Computed values

According to r2SCAN meta-GGA, an isolated sheet of SnGeSe2 (Pmc21, No. 26) (3-layer stack) (remark: doubtful) has an electron affinity χ of 3.2 eV.
At the DFT (PBEsol) level, the (11-20) surface of InGaZnO4 (R3m) (5.0 Å film) shows an electron affinity χ of 4.7 eV.